First-principles data

LAK run on LuNiAl4 in Cmcm, relaxed using the r2SCAN functional, a the shortest axis and b the longest finished: product ρλ of resistivity and mean free path (constant mean free path, along a) = 11.8 ×10⁻¹⁶ Ω m², product ρλ of resistivity and mean free path (constant mean free path, along b) = 37.7 ×10⁻¹⁶ Ω m², product ρλ of resistivity and mean free path (constant mean free path, along c) = 13.7 ×10⁻¹⁶ Ω m², product ρλ of resistivity and mean free path (constant mean free path, from the conductivity's mean over directions) = 16.3 ×10⁻¹⁶ Ω m²
r2SCAN + SOC run on Lu2ReC2 in Pnma, r2SCAN-relaxed structure, b < a < c finished: product ρλ of resistivity and mean free path (constant mean free path, along a) = 26.7 ×10⁻¹⁶ Ω m², product ρλ of resistivity and mean free path (constant mean free path, along b) = 21.5 ×10⁻¹⁶ Ω m², product ρλ of resistivity and mean free path (constant mean free path, along c) = 34.1 ×10⁻¹⁶ Ω m², product ρλ of resistivity and mean free path (constant mean free path, from the conductivity's mean over directions) = 26.5 ×10⁻¹⁶ Ω m²